First-principles data

CsLuFeO3 (cesium lutetium iron oxide) in Cmcm, no. 63
functional: r2SCAN+U
magnetic moment: 0.00 μB/atom

VMoRh3 intermetallic in C2/c, no. 15
functional: r2SCAN
magnetic moment: 0.00 μB/atom

CrNi6Pt2 intermetallic in C2/m, no. 12
functional: r2SCAN
magnetic moment: 0.84 μB/atom

MgCrPuO6 (magnesium chromium plutonium oxide) in P21/c, no. 14
functional: r2SCAN
magnetic moment: 0.00 μB/atom

Sr6ZnOs2O12 (strontium zinc osmium oxide) in C2/m, no. 12
functional: r2SCAN
magnetic moment: 0.00 μB/atom

Li4MnAlO6 (lithium manganese aluminum oxide) in C2, no. 5
functional: r2SCAN+U
magnetic moment: 0.17 μB/atom

ZrVPt6 intermetallic in P4/mmm, no. 123
functional: r2SCAN
magnetic moment: 0.20 μB/atom

YCr4Al8 intermetallic in I4/mmm, no. 139
functional: r2SCAN
magnetic moment: 0.00 μB/atom

CuZnPdO4 (copper zinc palladium oxide) in Imma, no. 74
functional: r2SCAN
magnetic moment: 0.00 μB/atom

CeRhC2 (cerium rhodium carbide) in P43, no. 78
functional: r2SCAN
magnetic moment: 0.25 μB/atom

AgCuNiF6 (silver copper nickel fluoride) in P-1, no. 2
functional: r2SCAN+U
magnetic moment: 0.22 μB/atom

Sr3FeN3 in Cmcm
functional: r2SCAN
magnetic moment: 0.00 μB/atom